Simulation summary

amorphous indium gallium zinc oxide with an atomic ratio of In:Ga:Zn = 2:1:2, Zn atom (with a share of the trapped electrons; neighbours O at 1.97, 2.02 and 2.19 Å; nearest metal Ga at 2.55 Å; 1.58 Å from the defect) at an O vacancy (charge 0; the missing O was bonded to 1 In, 1 Ga and 1 Zn; nearest metals Ga at 1.5 Å, Zn at 1.6 Å, In at 2.2 Å, Zn at 3.3 Å and Zn at 3.4 Å) | r2SCAN ΔSCF (remark: not checked against measurements; a learned potential made the glass) | core-level Zn 2p binding-energy shift (relative to its element's mean in the defect-free film) 0.26 eV
otherwise clean Si(001)-2×1, reaction GeH2* → GeH* + H* (decomposition of an adsorbed fragment; the group's H moves to a surface Si atom that is two bonds from its site) bridging the two atoms of one dimer (Si and Si), 2.36 nm² cell | RPBE//r2SCAN+rVV10 (remark: r2SCAN+rVV10 missed its lab check on barriers; the path was followed in a higher electronic state) | activation barrier 0.73 eV | reverse barrier 1.02 eV
A15 AlMo3 | r2SCAN+SOC + Boltzmann transport (remark: the same calculation in r2SCAN missed its lab check) | phonon-limited resistivity at 295 K 21.7 μΩ cm | phonon-limited resistivity at 373 K 28.6 μΩ cm | phonon-limited resistivity at 673 K 54.2 μΩ cm
AlF2I* → AlF2* + I* on the Al-terminated Al3Ti(110) surface | r2SCAN+rVV10//rev-vdW-DF2 (remark: the same calculation in rev-vdW-DF2 missed its lab check) | activation barrier from the adsorbed reactant 0.30 eV | energy of the transition state relative to the gas-phase reactant -2.20 eV
hydrogen-free a-SiOC containing 9 at.% carbon (Si42C10O64 cell), one He atom, diffusion bottleneck of a single cell, in an Si10C1O9 ring, centered 2.34 Å from the closest atom of the guest-free glass, closest contact d(He–O) = 2.38 Å | r2SCAN+rVV10 (remark: not checked against measurements; the glass is a bond-switching model) | barrier to permeation (highest point of the easiest path through the glass, relative to the free gas) 0.12 eV | barrier to diffusion (highest point of the easiest path through the glass, relative to the lowest site) 0.16 eV | zero-point correction to the barrier to permeation 0.03 eV
clean Ru(0001), C atom (in C2H5; bonded to 3 H and C; one of 2 alike) of the adsorbed product of the step ZnEt* → Zn* + Et* (earlier: ZnEt2 dissociates at its bond to Et), θ = 0.99 nm⁻² | RPBE ΔSCF on r2SCAN+rVV10 geometries (remark: its lab check passed, but had no case like this; the product may have lower forms) | core-level C 1s binding energy (from the Fermi level, calibrated to one measured line) 284.67 eV
amorphous InGaZnO4, O atom (bonded to 1 In, 1 Ga and 2 Zn; 3.46 Å from the defect) at interstitial H (charge -1; as H on metal; nearest metals Zn at 1.8 Å, Ga at 1.8 Å, In at 2.1 Å, In at 2.7 Å and Zn at 3.1 Å) | DFT-r2SCAN (remark: such values missed their lab check; a learned potential made the glass; usually not the lowest form at this charge) | quadrupole coupling C_Q of ¹⁷O -1.61 MHz | field-gradient asymmetry η 0.82
an adlayer of acac on Al/Sc-terminated Al3Sc(111), 2.03 nm² cell, acac: acetylacetonate | rev-vdW-DF2 | work function (0.5 per nm²) 3.85 eV | mean Bader charge per adsorbate (0.5 per nm²) -1.36 e | work function (1.0 per nm²) 3.85 eV | mean Bader charge per adsorbate (1.0 per nm²) -2.33 e | work function (1.5 per nm²) 3.66 eV | mean Bader charge per adsorbate (1.5 per nm²) -2.39 e